Within r²SCAN, MgRh₂W (Fm3̄m) is found to have a first-step mass gain due to Mg uptake of 3.9 %.

perovskite CoO₃Sr was studied in r²SCAN, where its first-step mass gain due to Mg uptake equals 3.1 %.

Within r2SCAN+rVV10, Mg₂NiO₃ (Immm) is found to have a first-step mass gain due to Mg uptake of 4.7 %.